Formula; Space group; Functional; Remark; ΔHf [eV atom⁻¹]
intermetallic SrAu₂Zn₂; I4/mmm; OFR2; doubtful: it includes the strain energy of another functional's geometry; -0.52
ordered ZnSe₀.₅Te₀.₃₇₅S₀.₁₂₅; R3m; SevenNet-0+D3(BJ) (machine-learned potential); -; -0.56